First-principles data

| Crystal | System | Theory | Remark | CBM depth below vacuum [eV] |
|---|---|---|---|---|
| In3Al2GaSe4Te2 | sheet, +3% uniaxial strain along a shortest lattice vector, other dimensions held | DFT-PBEsol | - | 4.24 |
| BiSbSeTe₂ | freestanding sheet, uniaxial strain ε_xx = -3%, x ∥ shortest lattice vector | HSE06@PBE | - | 4.01 |
| Bi2In2As3Br3 | sheet | r2SCAN+rVV10 | doubtful | 4.94 |
| Cl₂Co | freestanding sheet | DFT-r2SCAN | - | 5.42 |
| ordered Mo₀.₅W₀.₅Se₂ | freestanding sheet | DFT (LDA) | - | 3.90 |
| HfZrS4 | sheet, +0.75% biaxial strain in its plane | LAK | - | 5.10 |
| Ga₅InTe₆ | freestanding sheet, isotropic in-plane strain of +1.2% | DFT-r2SCAN | - | 3.59 |
| MoSe₂ | freestanding sheet, uniaxial ΔL/L_0 = +1.2% along the in-plane direction orthogonal to a shortest lattice vector | HSE06@PBE | - | 3.57 |
| GeSb₂Te₄ | freestanding sheet, isotropic in-plane strain of +2% | DFT-HSE06 | doubtful | 4.53 |
| ordered W₀.₅Mo₀.₅O₃ | freestanding sheet | DFT-r2SCAN | doubtful | 7.29 |
| GeI₄Mg | freestanding sheet, constrained to the CdGeI₄ lattice | DFT-PBEsol | - | 3.47 |
| AgGaBr4 | sheet | revTPSS | - | 4.65 |